Calculated properties

triclinic copper palladium oxide Cu2PdO4 (space group P-1) by HSE06 hybrid DFT -> maximum absolute local magnetic moment on Cu (atomic-sphere integration) 0.70 Bohr magnetons
CuCdCl4 (space group C2/c) by HSE06 hybrid DFT -> maximum absolute local magnetic moment on Cu (atomic-sphere integration) 0.66 Bohr magnetons
monoclinic calcium silver bromide CaAgBr4 (space group P21/c) by HSE06 hybrid DFT -> maximum absolute local magnetic moment on Ag (atomic-sphere integration) 0.32 Bohr magnetons, maximum absolute local magnetic moment on Br (atomic-sphere integration) 0.14 Bohr magnetons
orthorhombic sodium molybdenum bromide Na3MoBr8 (space group C222) by HSE06 hybrid DFT -> maximum absolute local magnetic moment on Mo (atomic-sphere integration) 1.35 Bohr magnetons
CoSn2O5 (space group Cmcm) by HSE06 hybrid DFT -> maximum absolute local magnetic moment on Co (atomic-sphere integration) 2.57 Bohr magnetons
monoclinic manganese niobium oxide MnNbO4 (space group C2/m) by HSE06 hybrid DFT -> maximum absolute local magnetic moment on Mn (atomic-sphere integration) 3.31 Bohr magnetons
monoclinic vanadium tungsten telluride VWTe4 (space group Cm) by HSE06 hybrid DFT -> maximum absolute local magnetic moment on V (atomic-sphere integration) 1.24 Bohr magnetons, maximum absolute local magnetic moment on W (atomic-sphere integration) 0.32 Bohr magnetons
tetragonal strontium iron hafnium oxide Sr2FeHfO6 (space group P4/mmm) by HSE06 hybrid DFT -> maximum absolute local magnetic moment on Fe (atomic-sphere integration) 3.46 Bohr magnetons
monoclinic lithium manganese hydride Li3MnH7 (space group Cm) by HSE06 hybrid DFT -> maximum absolute local magnetic moment on Mn (atomic-sphere integration) 0.87 Bohr magnetons
Cs2MoI4Cl2 (space group P-1) by HSE06 hybrid DFT -> maximum absolute local magnetic moment on Mo (atomic-sphere integration) 1.99 Bohr magnetons, maximum absolute local magnetic moment on I (atomic-sphere integration) 0.23 Bohr magnetons
monoclinic CrN2H6F3 (space group C2/m) by HSE06 hybrid DFT -> maximum absolute local magnetic moment on Cr (atomic-sphere integration) 2.41 Bohr magnetons
triclinic Re2O4Cl5 (space group P-1) by HSE06 hybrid DFT -> maximum absolute local magnetic moment on Re (atomic-sphere integration) 0.31 Bohr magnetons
monoclinic thallium nickel protactinium oxide Tl3Ni2PaO6 (space group C2/m) by HSE06 hybrid DFT -> maximum absolute local magnetic moment on Ni (atomic-sphere integration) 1.71 Bohr magnetons
monoclinic KCoS2O8 (space group C2/m) by HSE06 hybrid DFT -> maximum absolute local magnetic moment on Co (atomic-sphere integration) 3.15 Bohr magnetons
trigonal barium rhodium vanadium oxide BaRhV2O8 (space group P-3) by HSE06 hybrid DFT -> maximum absolute local magnetic moment on Rh (atomic-sphere integration) 0.57 Bohr magnetons
hexagonal La3TcO9B (space group P63) by HSE06 hybrid DFT -> maximum absolute local magnetic moment on Tc (atomic-sphere integration) 0.58 Bohr magnetons
tetragonal potassium vanadium chloride KVCl4 (space group I41/amd) by HSE06 hybrid DFT -> maximum absolute local magnetic moment on V (atomic-sphere integration) 1.66 Bohr magnetons
monoclinic dysprosium vanadium oxide Dy2VO5 (space group P21/c) by HSE06 hybrid DFT (remark: 4f moments left out) -> maximum absolute local magnetic moment on V (atomic-sphere integration) 0.71 Bohr magnetons
LaGeTeO6 (space group P312) by HSE06 hybrid DFT -> maximum absolute local magnetic moment on Te (atomic-sphere integration) 0.14 Bohr magnetons, maximum absolute local magnetic moment on O (atomic-sphere integration) 0.12 Bohr magnetons
monoclinic magnesium vanadium chloride Mg5VCl12 (space group C2/m) by HSE06 hybrid DFT -> maximum absolute local magnetic moment on V (atomic-sphere integration) 2.50 Bohr magnetons
cubic rubidium cadmium neptunium oxide Rb2CdNpO6 (space group Fm-3m) by HSE06 hybrid DFT -> maximum absolute local magnetic moment on O (atomic-sphere integration) 0.15 Bohr magnetons
monoclinic mercury iridium oxide HgIr2O6 (space group C2/m) by HSE06 hybrid DFT -> maximum absolute local magnetic moment on Ir (atomic-sphere integration) 0.77 Bohr magnetons, maximum absolute local magnetic moment on O (atomic-sphere integration) 0.28 Bohr magnetons
rhombohedral rubidium sodium vanadium chloride RbNa2VCl6 (space group R3) by HSE06 hybrid DFT -> maximum absolute local magnetic moment on V (atomic-sphere integration) 1.77 Bohr magnetons
K3NaHg2F9 (space group P-3m1) by HSE06 hybrid DFT -> maximum absolute local magnetic moment on Hg (atomic-sphere integration) 0.18 Bohr magnetons, maximum absolute local magnetic moment on F (atomic-sphere integration) 0.12 Bohr magnetons